Simulation summary

Task: estimate the DFT (PBEsol) result for Cu1 Mg5 Y1 (P4/mmm, no. 123).
Answer: C33 72.65 GPa, C44 31.43 GPa and ν_VRH 0.294

Task: estimate the DFT (PBEsol) result for Ag1 B1 Te2 (I-42d, no. 122).
Answer: C33 79.46 GPa, C44 28.10 GPa, largest normal-mode wavenumber at the simulation cell's Brillouin-zone center 520.6 1/cm, ν_VRH 0.337, aggregate compressional wave velocity VP 3.923 km s⁻¹ and vt (polycrystal) 1.947 km s⁻¹

Task: estimate the DFT (PBEsol) result for In1 Ru3 Y4 (P4/mmm, no. 123).
Answer: C33 146.9 GPa, C44 42.17 GPa, ν_VRH 0.329, aggregate compressional wave velocity VP 4.547 km s⁻¹, vt (polycrystal) 2.296 km s⁻¹ and Debye temperature (elastic) 280.1 K

Q: What does BEEF-vdW give for Au1 Br1 Ca2 O2 (R-3m, no. 166)?
A: The C33 is 102.7 GPa, the C44 is 15.74 GPa, the ν_VRH is 0.323, the aggregate compressional wave velocity VP is 4.030 km s⁻¹, the vt (polycrystal) is 2.061 km s⁻¹ and the Debye temperature (elastic) is 249.8 K.

Q: What does DFT (PBEsol) give for ordered Sn0.8Ge0.1Si0.1 (I-4, no. 82)?
A: The C33 is 71.95 GPa, the C44 is 32.85 GPa, the largest normal-mode wavenumber at the simulation cell's Brillouin-zone center is 318.5 1/cm, the ΔH_mix relative to Ge9Si (I-4) and Sn9Si (I-4) is 9.001 meV per atom, the ν_VRH is 0.265 and the calculated Vickers hardness (empirical relation) is 3.933 GPa.

Task: estimate the r2SCAN meta-GGA result for chalcopyrite CuGaSe2 (I-42d) (at 0.5 GPa).
Answer: C33 100.8 GPa, C44 44.37 GPa, ν_VRH 0.304, aggregate compressional wave velocity VP 4.558 km s⁻¹, vt (polycrystal) 2.417 km s⁻¹ and Debye temperature (elastic) 288.3 K
When CuGaSe2 (chalcopyrite, I-42d) at ambient pressure is measured, the Debye temperature is 275 K.

Task: estimate the DFT (PBEsol) result for TiTaPtAl5 (P4/mmm).
Answer: C33 215.0 GPa, C44 70.96 GPa, ν_VRH 0.289, aggregate compressional wave velocity VP 5.594 km s⁻¹, vt (polycrystal) 3.048 km s⁻¹ and Debye temperature (elastic) 406.4 K

Task: estimate the rVV10 result for P2 S1 Se2 (R-3m, no. 166).
Answer: C33 48.14 GPa, C44 16.42 GPa and ν_VRH 0.236